Calculated properties

When CrTaC2 (space group P4/mmm, #123) is calculated with DFT (PBEsol), the density of states within about 0.2 eV of the Fermi level is 0.620 states/eV per atom, the mean Fermi velocity is 3.073 10⁵ m/s, the spin polarisation near the Fermi level is 46.86 %, the shear modulus (Hill average) is 190.6 GPa, the Young's modulus (Hill average) is 467.3 GPa and the elastic constant C11 is 554.3 GPa. When Rb2KVF6 (space group Fm-3m) (-2.4% uniaxial strain along [111]) is calculated with DFT (PBEsol), the density of states within about 0.2 eV of the Fermi level is 0.753 states/eV per atom, the spin polarisation near the Fermi level is 100 %, the largest spin moment on one atom is 1.841 μB, the energy relative to the unstrained cell is 0.914 meV/atom and the uniaxial stress, positive in tension is -0.666 GPa. When Hf2TiNb2N5 (space group Immm, #71) (+0.75% (010) biaxial strain) is calculated with DFT (PBE), the density of states within about 0.2 eV of the Fermi level is 0.443 states/eV per atom, the energy relative to the unstrained cell is 2.570 meV/atom and the mean in-plane stress, positive in tension is 4.797 GPa. We ran DFT-LDA on Ge2V2Te5 (space group P-3m1, #164) and found that its density of states within about 0.2 eV of the Fermi level is 0.822 states/eV per atom, its spin polarisation near the Fermi level is 95.07 % and its largest spin moment on one atom is 1.827 μB. When AlInAu2Sb4 (space group P222, #16) is calculated with optB88-vdW, the density of states within about 0.2 eV of the Fermi level is 0.555 states/eV per atom. We ran DFT-LDA on Ta2HfC3 (space group I4/mmm) (on the lattice of Ta2NbC3) and found that its density of states within about 0.2 eV of the Fermi level is 0.281 states/eV per atom. We ran RPBE on WRh (space group P4/mmm, #123) and found that its density of states within about 0.2 eV of the Fermi level is 0.497 states/eV per atom, its mean Fermi velocity is 7.197 10⁵ m/s, its shear modulus (Hill average) is 149.7 GPa, its Young's modulus (Hill average) is 382.6 GPa, its elastic constant C11 is 578.3 GPa and its elastic constant C12 is 94.66 GPa. We ran DFT (PBEsol) on GaAlNSb (space group P3m1, #156) (lattice fixed to that of GaAlNAs) and found that its density of states within about 0.2 eV of the Fermi level is 0.323 states/eV per atom and its mean Fermi velocity is 5.384 10⁵ m/s. When GeSn2 (space group P-3m1, #164) (P = 4.5 GPa) is calculated with r2SCAN meta-GGA, the density of states within about 0.2 eV of the Fermi level is 0.043 states/eV per atom. We ran WC on Y4PSe3 (space group Pm-3m, #221) (lattice fixed to that of Y4PS3) (remark: doubtful) and found that its density of states within about 0.2 eV of the Fermi level is 0.361 states/eV per atom. We ran DFT (PBE) on A15 Nb3Ga (space group Pm-3n) (-1.5% uniaxial strain along [001]) and found that its density of states within about 0.2 eV of the Fermi level is 1.501 states/eV per atom, its energy relative to the unstrained cell is 1.842 meV/atom and its uniaxial stress, positive in tension is -2.564 GPa. When Ag2Te (space group F-43m, #216) is calculated with r2SCAN meta-GGA (remark: doubtful: the average over energy may be far from the value at the Fermi level itself, and can even change the other way), the density of states within about 0.2 eV of the Fermi level is 0.038 states/eV per atom. We ran rev-vdW-DF2 on Ge3C (space group P3m1, #156) and found that its density of states within about 0.2 eV of the Fermi level is 0.111 states/eV per atom. We ran DFT (PBE) on VNiSi (space group F-43m, #216) and found that its density of states within about 0.2 eV of the Fermi level is 1.327 states/eV per atom, its mean Fermi velocity is 1.348 10⁵ m/s, its spin polarisation near the Fermi level is 83.11 %, its shear modulus (Hill average) is 72.50 GPa, its Young's modulus (Hill average) is 190.1 GPa and its elastic constant C11 is 242.3 GPa. When CuZn (space group R-3m) is calculated with vdW-DF-cx, the density of states within about 0.2 eV of the Fermi level is 0.273 states/eV per atom. We ran r2SCAN+rVV10 on In3GaTe3Se (space group Immm, #71) and found that its density of states within about 0.2 eV of the Fermi level is 0.395 states/eV per atom. We ran DFT-LDA on B2 LiAu and found that its density of states within about 0.2 eV of the Fermi level is 0.240 states/eV per atom. We ran DFT (PBE) on Ni3PdGe4 (space group Pm) and found that its density of states within about 0.2 eV of the Fermi level is 0.318 states/eV per atom. When Ti2BiAlO6 (space group P4/mmm, #123) (P = 7.5 GPa) is calculated with DFT (PBEsol), the density of states within about 0.2 eV of the Fermi level is 0.126 states/eV per atom. We ran DFT (PBEsol) on HgZn2Se3 (space group Immm, #71) (P = 5 GPa) and found that its density of states within about 0.2 eV of the Fermi level is 0.351 states/eV per atom. When Pt3CoGeSi3 (space group Pm, #6) (P = 16 GPa) is calculated with DFT (PBE), the density of states within about 0.2 eV of the Fermi level is 0.262 states/eV per atom. We ran r2SCAN meta-GGA on Nb2CB (space group R-3m) (on the lattice of Mo2CB) and found that its density of states within about 0.2 eV of the Fermi level is 0.348 states/eV per atom and its mean Fermi velocity is 5.572 10⁵ m/s. We ran MS2 on hexagonal close-packed Lu and found that its density of states within about 0.2 eV of the Fermi level is 1.552 states/eV per atom and its mean Fermi velocity is 3.263 10⁵ m/s. When δ′-Ti2N ((100) plane strained biaxially by -1.5%, remaining dimensions unchanged) is calculated with DFT-LDA, the density of states within about 0.2 eV of the Fermi level is 0.436 states/eV per atom.